First-principles data

tetragonal EuSn₃Zn in I4mm, no. 107; r²SCAN+rVV10; magnetic moment per atom 0.00 μB per atom
MnGa2 in P4/mmm; r²SCAN+rVV10; magnetic moment per atom 0.00 μB per atom
Ti2AuAl in P4/mmm; r2SCAN (remark: the magnetic order is undecided); magnetic moment per atom 0.52 μB per atom
monoclinic Cr₂FeLi₃O₆ in C2/m, no. 12; r2SCAN; magnetic moment per atom 0.00 μB per atom
orthorhombic NPtTi₂ in Cmcm, no. 63; PBEsol; magnetic moment per atom 0.00 μB per atom
tetragonal GaSc₅Te₄ in I4/m, no. 87; r²SCAN+rVV10; magnetic moment per atom 0.00 μB per atom
rhombohedral Bi₈O₂₇Rh₈ in R3m, no. 160; r2SCAN; magnetic moment per atom 0.00 μB per atom
hexagonal BPt₃ in P6₃22, no. 182; r2SCAN; magnetic moment per atom 0.00 μB per atom